ZrTi5O2 [Imm2] / PBEsol+DMFT / largest lasting moment of a d shell in the paramagnet: 0.102 μB / largest instantaneous moment of a d shell: 1.611 μB / mass enhancement of the quasiparticles: 1.198